According to r2SCAN, ordered Hf0.5Ti0.5V2MoN2 (Pmn21) ((2+2) SL) has an average nearest-neighbor distance around Hf (CN = 3) of 2.104 Å.